Calculated properties

At the optB88-vdW//PBE0-D3(BJ) level, the gas-phase reaction Ru(C6H6)(tmm) → Ru(C6H6) + tmm (tmm: trimethylenemethane) (remark: not checked against measurements; a species has a lower, rearranged form) shows a molar enthalpy of reaction at 298 K of 498.8 kJ mol⁻¹.
At the ωB97M-V//PBE0-D3(BJ) level, the gas-phase reaction CH3C(O)NCH2 → CH2NCO + CH3 shows a molar enthalpy of reaction at 298 K of 294.2 kJ mol⁻¹.
At the r2SCAN-D4//PBE0-D3(BJ) level, the gas-phase reaction Al(CH3CH(CH2)CH3)2F → Al(CH3CH(CH2)CH3)2 + F (remark: not checked against measurements) shows a molar enthalpy of reaction at 298 K of 656.0 kJ mol⁻¹.
At the PBE0-D3(BJ) level, the gas-phase reaction RhHCl2 → RhCl + HCl (remark: not checked against measurements; a ground state's spin is unsure; spin-orbit coupling is treated only roughly) shows a reaction enthalpy change, ΔH_rxn (298 K) of 118.3 kJ mol⁻¹ and a reaction entropy at 298 K and 1 bar of 122 J/(mol K).
According to ωB97M-V//PBE0-D3(BJ), the gas-phase reaction cyclo[C(CH3)(SiI3)CHCHCHCH] → cyclo[CHCHCHCHCI(CH3)] + SiI2 (remark: not checked against measurements) has a molar enthalpy of reaction at 298 K of 271.3 kJ mol⁻¹.
According to PBE0-D3(BJ), the gas-phase reaction Cu(hfac)2 + HF → CuF(hfac) + Hhfac (hfac: hexafluoroacetylacetonato) (remark: not checked against measurements) has a reaction enthalpy change, ΔH_rxn (298 K) of 97.4 kJ mol⁻¹ and a reaction entropy at 298 K and 1 bar of 72 J/(mol K).
According to RPBE//PBE0-D3(BJ), the gas-phase reaction Ir(EtCp)(cod) → Ir(cyclo[C(CH2)CHCHCHCH])(cod) + CH3 (cod: 1,5-cyclooctadiene) (remark: not checked against measurements) has a molar enthalpy of reaction at 298 K of 277.0 kJ mol⁻¹.
At the r2SCAN+rVV10//PBE0-D3(BJ) level, the gas-phase reaction CF2CCHC(CF2)OH → CF2CCCCF2 + H2O (remark: not checked against measurements) shows a molar enthalpy of reaction at 298 K of 116.9 kJ mol⁻¹.
According to PBE0-D3(BJ), the gas-phase reaction Hdmap → CH3C(CH2)OH + HN(CH3)2 (Hdmap: 1-dimethylamino-2-propanol) (remark: not checked against measurements) has a molar enthalpy of reaction at 298 K of 67.8 kJ mol⁻¹ and a reaction entropy at 298 K and 1 bar of 180 J/(mol K).
At the CCSD(T)//ωB97X-D3(BJ) level, the gas-phase oxidative addition Ir(EtCp) + HCl → IrH(EtCp)Cl (remark: the same calculation in ωB97M-V missed its lab check on transition metals' reaction enthalpies; strong spin-orbit coupling is left out) shows an enthalpy change from reactants to products at 298 K of -361.5 kJ mol⁻¹.
At the ωB97M(2)//PBE0-D3(BJ) level, the gas-phase reaction GaH3 + HF → GaH2F + H2 shows a reaction enthalpy change, ΔH_rxn (298 K) of -86.3 kJ mol⁻¹.
According to CCSD(T)//ωB97X-D3(BJ), the gas-phase reaction MoF6 + Si(NH2)4 → Mo(NH2)F5 + SiF(NH2)3 (second reactant: a molecular model of an amino group; surface modeled: silicon nitride) (remark: not checked against measurements) has an enthalpy change from reactants to products at 298 K of -83.3 kJ mol⁻¹.
At the CCSD(T)//ωB97X-D3(BJ) level, the gas-phase protolysis TiCpCl3 + CH3OH → Ti(CH3O)CpCl2 + HCl (remark: the same calculation in ωB97M-V missed its lab check on transition metals' reaction enthalpies) shows an enthalpy change from reactants to products at 298 K of -2.6 kJ mol⁻¹.
According to r2SCAN-D4//PBE0-D3(BJ), the gas-phase reaction In(nPr)Cl2 → InHCl2 + propene (remark: not checked against measurements) has a reaction enthalpy change, ΔH_rxn (298 K) of 110.1 kJ mol⁻¹.
At the ωB97M(2)//PBE0-D3(BJ) level, the gas-phase reaction WO2Cl2 + NH3 → WO2Cl(NH2) + HCl (remark: not checked against measurements) shows a reaction enthalpy change, ΔH_rxn (298 K) of 33.6 kJ mol⁻¹.
According to PBE0-D3(BJ), the gas-phase reaction CF3CHO → CF3 + HCO (remark: not checked against measurements) has a molar enthalpy of reaction at 298 K of 331.8 kJ mol⁻¹ and a reaction entropy at 298 K and 1 bar of 174 J/(mol K).